crystal	system	method	remark	log10 of the site-normalized net reaction rate in s⁻¹ at 150 °C, with competing channels neglected	log10 of the site-normalized net reaction rate in s⁻¹ at 250 °C, with competing channels neglected	log10 of the site-normalized net reaction rate in s⁻¹ at 350 °C, with competing channels neglected
methylated amorphous SiO2 with 2.8 Si-CH3/nm² and 1.4 OH/nm² (model of SiOCH)	reaction O-H* + Ru(tmm)(CO)3 → O-Ru(CO)3(tmm·H)* (Ru(tmm)(CO)3 = tricarbonyl(trimethylenemethane)ruthenium) at a full inhibitor layer of (dimethylamino)dimethyl(octyl)silane (bound by SiMe2(nOct)(NMe2) + H* → SiC10H23* + C2H7N; 0.7 per nm²), 1.45 nm² cell, gas at 10 Pa	transition-state theory on ωB97M-V//r2SCAN+rVV10	not checked against measurements; one patch of a glass that a learned potential made; the product can fall back, so it assumes a further step that takes 1 s; the slab may have a lower form; with estimated vibrations	-28.0	-25.3	-23.5